First-principles data

DFT-r2SCAN predicts that a neutral Ca vacancy in CaCoGa6 (space group P4/mmm) (32-atom cell, from the pure elements) has a defect formation energy of 2.80 eV.
DFT (LDA) predicts that orthorhombic Ag3Sn(100) surface (space group Imm2) (6.3 Å thin film) has an electronic DOS in a window of about ±0.2 eV centered on the Fermi energy of 0.290 states/eV per atom.
EAM (force field) gives tetragonal ordered Zr0.5Ti0.5Fe (space group P4/mmm) a min. optical phonon freq. at Γ (imag. as negative) of 160.8 cm-1.
DFT-HSE06 gives La2Pd4Ga3Si (space group C222) an electronic DOS in a window of about ±0.4 eV centered on the Fermi energy of 0.471 states/eV per atom.
DFT-r2SCAN predicts that Hf2ScNb5C8 (space group Cmmm) (far pair) has an electronic DOS in a window of about ±0.4 eV centered on the Fermi energy of 0.281 states/eV per atom and an energy change ΔE on forming the pair from isolated defects of 0.061 eV.
HLE17 gives the (001) surface of CsBH4 (space group F-43m) (14.4 Å film) a VBM depth below vacuum of 8.08 eV.
DFT-r2SCAN predicts that monoclinic KHgS(001) surface (space group C2/m) (21.3 Å thin film) has an average nearest-neighbor distance ⟨d_NN⟩ of 2.842 Å, a film thickness t from the outermost nuclear positions of 18.81 Å and a separation of the closest pair of atoms of 2.678 Å.
MGGAC predicts that the (111) surface plane of cubic Cs2UBr6 (cesium hexabromouranate(IV)) (space group Fm-3m) (12.7 Å thin film) has a VBM depth below vacuum of 6.04 eV.
DFT-HSE06 predicts that a neutral H interstitial in LiAs (space group P21/c) (32-atom cell) has a computed largest energy gap near the Fermi level of 0.676 eV and a computed highest occupied to lowest unoccupied eigenvalue gap of 0.000 eV.
DFT-r2SCAN predicts that the V_P^{×} defect in trigonal In3AlN3P (space group P3m1) (relative to the pure elements, supercell of 32 atoms) has a defect formation energy of -0.30 eV.
DFT-PBEsol predicts that monoclinic Sr6GeN2 (space group C2/m) has a min. optical phonon freq. at Γ (imag. as negative) of 56.16 cm-1.
DFT-r2SCAN gives Mg substituting for Cr (14-fold site) in Cr (space group Pm-3n) (1 in 32) a substitutional energy of 2.55 eV.
DFT-PBEsol predicts that monoclinic ordered CaAlSi0.5Ge0.5O4F (space group C2) has a computed E_gap of 4.62 eV.
DFT-PBEsol gives the Ag_Ge^{×} defect in tetragonal AuAg2GeSe4 (space group I-4) (32 atoms/cell) (remark: doubtful: the average over energy may be far from the value at the Fermi level itself, and can even change the other way) an electronic DOS in a window of about ±0.4 eV centered on the Fermi energy of 0.523 states/eV per atom.
DFT-PBEsol gives the Mn_Au^{×} defect (14-fold site) in orthorhombic Mn2Au3 (space group Fmmm) (30 atoms/cell) an electronic DOS in a window of about ±0.4 eV centered on the Fermi energy of 0.563 states/eV per atom, a spin polarisation near the Fermi level of -9.88 %, a net spin magnetic moment per cell of 4.317 Bohr magnetons and a largest atomic spin magnetic moment of 3.907 Bohr magnetons.
DFT-HSE06 predicts that orthorhombic Zr6Zn5In(001) surface (space group Immm) (19.6 Å thin film) (remark: doubtful: it includes the strain energy of another functional's geometry) has a specific surface energy of 1.80 J/m2.
DFT-HSE06 predicts that the (11-20) surface of CoNiCu2 (space group P-6m2) (3.7 Å film) has a computed E_gap of 0.00 eV.
DFT-r2SCAN gives the C_B defect in hexagonal LaNi4B (space group P6/mmm) (substituted fraction x = 1/6) an a-axis lattice constant of 5.077 Å, a cell length c of 6.903 Å, an average bond length at the dopant site (6 nearest neighbors) of 1.994 Å and a ΔV_atom/V_atom of -0.292 %.
DFT-HSE06 gives a (100) thin film of Mg2TaN3 (approximately 10 Å in thickness, {11-20}-oriented in the parent hexagonal frame, zinc in place of the outermost magnesium) a computed E_gap of 3.59 eV.
DFT-r2SCAN predicts that orthorhombic Y2Cu2O2SeS (space group Imma) has a m_e* of 0.32 m_e.
DFT-r2SCAN gives tetragonal AgIn5 (space group P4/mmm) a formation enthalpy of 0.01 eV per atom.
HSE06+D3(BJ) gives a sheet of VSnSSe3 (space group Pm) (1 layer) (remark: doubtful) an EA of 5.67 eV.
PET-MAD-S 1.6 (machine-learned potential) gives monoclinic TaNb2W8 (space group C2/m) (remark: without LO-TO splitting) a highest Γ-point phonon frequency of 225 cm-1.
SCAN predicts that monoclinic NbWGe4 (space group C2/m) has an electronic DOS in a window of about ±0.2 eV centered on the Fermi energy of 0.270 states/eV per atom.